Calculated properties

crystal & symmetry & case & theory & remark & result \\
\hline
SiMe3Cl adsorbed on bare monoclinic ZrO2(-111) & - & coverage 0.75 per nm², intact & r2SCAN+rVV10 & at best metastable, as a reacted form is lower in r2SCAN+rVV10 & net Bader charge on the adsorbate 0.02 e; vacuum level shift on adsorption -0.80 eV \\
Rh & Fm-3m & Mo on Rh's site at the 1/2⟨110⟩ 60° dislocation, Burgers vector 1/2⟨110⟩, line along ⟨110⟩, glide plane (111), one defect per 8.0 Å of line & DFT (PBEsol) & - & distance from Mo to its nearest atom (in the bulk) 2.64 Å; Löwdin charge of Mo (in the bulk) 0.26 e \\